1. ordered MgMnS1.5Te0.5 [No. 6]: HSEsol (remark: doubtful) mean electron effective mass 0.45 electron masses
2. WRh [No. 123]: PET-OMat-S (machine-learned potential) volume 14.9 Å³ per atom
3. ordered Sc0.25Ga0.25Al0.5N [No. 25]: DFT (r2SCAN) (remark: doubtful) hole mass (harmonic mean over directions) 2.135 m_e
4. Mg2CdC3N6 [No. 12]: PET-OMAD-S (machine-learned potential) mean lattice thermal conductivity at 300 K 6.105 W/(m K), mean lattice thermal conductivity at 300 K with a single isotope of each element 6.162 W/(m K)
5. Sr4AgAs [No. 10]: rVV10 density 3.512 g/cm³, mean distance to the nearest neighbour 3.123 Å, lattice constant a 7.596 Å, lattice constant b 4.537 Å, lattice constant c 7.750 Å, β of the conventional cell 109.3 °
6. BiSeBr (bismuth selenide bromide) [No. 11]: rVV10 lowest optical phonon at the zone centre (negative if imaginary) 37.30 cm⁻¹
7. Ba3Ti2O6 [No. 139]: DFT (PBEsol) lowest optical phonon at the zone centre (negative if imaginary) 68.45 cm⁻¹
8. ε-Cu3Sn [No. 59]: DFT (r2SCAN) (remark: without LO-TO splitting) highest zone-center phonon frequency 220 cm⁻¹